Simulation summary

When ordered Si0.375Ge0.625 (space group R3m, #160) ((0001) in-plane biaxial strain of +3%) is calculated with r²SCAN, the strain energy is 22.29 meV atom⁻¹ and the ⟨σ_∥⟩ (tension positive) is 5.327 GPa.
We ran Stillinger-Weber (force field) on ordered Cd0.6Hg0.4S (space group Imm2, #44) ((001) in-plane biaxial strain of -0.75%) and found that its strain energy is 0.896 meV atom⁻¹ and its ⟨σ_∥⟩ (tension positive) is -0.776 GPa.
When AlBiS (space group Cmc21) (-1% biaxial strain in the (001) plane) is calculated with SOGGA (remark: doubtful), the strain energy is 1.465 meV atom⁻¹.
We ran PBEsol on InGeP (space group P3m1) (-1.5% biaxial strain in the (0001) plane) and found that its strain energy is 5.137 meV atom⁻¹ and its ⟨σ_∥⟩ (tension positive) is -2.200 GPa.
We ran SCAN+rVV10 on NaBaTiBiO6 (space group F-43m) (-0.5% biaxial strain in the (001) plane) and found that its strain energy is 0.888 meV atom⁻¹ and its ⟨σ_∥⟩ (tension positive) is -1.800 GPa.
We ran r²SCAN on BiAu2Ba4P (space group Pmmm, #47) ([001], [010] shear strain component = +3.38%) and found that its strain energy is 1.955 meV atom⁻¹ and its shear component of the stress tensor is 0.562 GPa.
We ran PET-MAD-S 1.6 (machine-learned potential) on ZnCu2O4 (space group I41/a, #88) ((001) in-plane biaxial strain of +2.4%) and found that its strain energy is 9.422 meV atom⁻¹ and its ⟨σ_∥⟩ (tension positive) is 6.161 GPa.
When Ir5Sc4Y (space group P4/mmm, #123) ((001) in-plane biaxial strain of +0.8%) is calculated with PET-OMat-S (machine-learned potential), the strain energy is 1.369 meV atom⁻¹ and the ⟨σ_∥⟩ (tension positive) is 1.515 GPa.
When Al2In3P2Sb3 (space group R3m, #160) (-1.2% strain applied along the [1-100] axis) is calculated with r²SCAN, the strain energy is 1.042 meV atom⁻¹ and the uniaxial stress (tension positive) is -0.954 GPa.
When CuAl2S3I (space group Cm) (+4.5% uniaxial strain along [100], other dimensions held) is calculated with PBEsol, the strain energy is 11.30 meV atom⁻¹ and the uniaxial stress (tension positive) is 3.562 GPa.
We ran MACE-MPA-0 (machine-learned potential) on Zn4MgSe2Te3 (space group R3m, #160) (+2% strain applied along the [11-20] axis) and found that its strain energy is 1.785 meV atom⁻¹ and its uniaxial stress (tension positive) is 1.003 GPa.
When SnIn2S (space group I-42d, #122) ((001) in-plane biaxial strain of +3%) is calculated with WC, the strain energy is 7.533 meV atom⁻¹ and the ⟨σ_∥⟩ (tension positive) is 1.242 GPa.
We ran r²SCAN on BiGa2Ir4Nb4Sb (space group I-4, #82) ([110], [001] shear strain component = +6.75%) and found that its strain energy is 22.11 meV atom⁻¹ and its shear component of the stress tensor is 5.419 GPa.
We ran r²SCAN on AgRu5MoW (space group Amm2, #38) ((001) in-plane biaxial strain of +1.6%) and found that its strain energy is 11.31 meV atom⁻¹ and its ⟨σ_∥⟩ (tension positive) is 8.016 GPa.
We ran PBEsol+D3 on delafossite InCuO2 (space group R-3m, #166) ([0001], [11-20] shear strain component = +2.25%) and found that its strain energy is 0.218 meV atom⁻¹ and its shear component of the stress tensor is 0.236 GPa.
We ran SevenNet-l3i5 (machine-learned potential) on cubic antiperovskite SnCa3O ((110) in-plane biaxial strain of -1.5%) and found that its strain energy is 3.739 meV atom⁻¹ and its ⟨σ_∥⟩ (tension positive) is -1.790 GPa.